First-principles data

[r²SCAN] SnTa2O6 (C2/c), (110) surface, ending in half a plane of O over Ta, 2 O, Sn, O, O and O: displacement of surface oxygen atoms away from the middle of the slab = 0.70 Å
[r2SCAN with HSE06 band edges] Sr2TeF2 (#139), N-on-Te substitution: ZPL for capture of a valence-band hole (initial charge state -1) = 1.70 eV, Franck–Condon relaxation energy on hole trapping by the -1 charge state = 0.78 eV, emission peak energy for radiative hole capture in charge state -1 = 0.92 eV, free-to-bound emission linewidth at 300 K (hole capture in charge state -1) = 0.49 eV